Zr3TiN4 in C2/m by DFT (r2SCAN) → net magnetization 0.0 μB/atom
monoclinic calcium titanium tantalum nitride Ca4Ti2Ta3N9 in No. 10 by DFT (r2SCAN) → net magnetization 0.0 μB/atom
orthorhombic intermetallic MgAgAl in No. 63 by DFT (r2SCAN) → net magnetization 0.0 μB/atom
trigonal potassium cadmium scandium telluride KCd4ScTe6 in No. 164 by DFT (r2SCAN) → net magnetization 0.0 μB/atom
trigonal Y2Hg9Ge4F24 in No. 147 by r2SCAN+D4 → net magnetization 0.0 μB/atom
tetragonal La5Ru4P4O6 in No. 139 by DFT (r2SCAN) → net magnetization 0.0 μB/atom
triclinic Ca3SiO4Br2 in No. 2 by r2SCAN+rVV10 → net magnetization 0.0 μB/atom
orthorhombic actinium vanadium oxide AcVO4 in No. 62 by DFT (r2SCAN) → net magnetization 0.0 μB/atom
rhombohedral Cu2SeS in No. 160 by r2SCAN+rVV10 → net magnetization 0.0 μB/atom
monoclinic Ho3AsSeS in No. 12 by r2SCAN+rVV10 (remark: 4f moments left out) → net magnetization 0.0 μB/atom
orthorhombic sodium iron platinum oxide NaFePtO4 in No. 26 by r2SCAN+U → net magnetization 0.0 μB/atom
orthorhombic Zn2InNS2 in No. 36 by r2SCAN+rVV10 → net magnetization 0.0 μB/atom
tetragonal ZnGa2SiAs4 in No. 121 by DFT (r2SCAN) → net magnetization 0.0 μB/atom
cubic vanadium chromium germanide VCr2Ge in No. 225 by DFT (r2SCAN) → net magnetization 0.8 μB/atom
tetragonal Mg2CdIn6Ge3P12 in No. 121 by DFT (r2SCAN) → net magnetization 0.0 μB/atom
orthorhombic Nb3O7F in No. 35 by hybrid DFT (HSE06) → net magnetization 0.0 μB/atom